Calculated properties

NiO3Sr in Pm-3m by r2SCAN meta-GGA -> net spin moment 0.24 μB per atom
CaP2Zn2 in P-3m1 by LAK -> net spin moment 0.00 μB per atom
FeRhZr4 in I422 by r2SCAN meta-GGA -> net spin moment 0.37 μB per atom
Li4Mn3Ni3O16W2 in Cm by r2SCAN+U -> net spin moment 0.04 μB per atom
TmN in Fm-3m by r2SCAN meta-GGA (remark: 4f moments left out) -> net spin moment 0.00 μB per atom
KS8Y5 in C2/m by HSE06 hybrid DFT -> net spin moment 0.00 μB per atom
Ni2Sc6Si in P-62m by r2SCAN meta-GGA (remark: the magnetic order is undecided) -> net spin moment 0.15 μB per atom
GaAlSb2 in R3m by r2SCAN meta-GGA -> net spin moment 0.00 μB per atom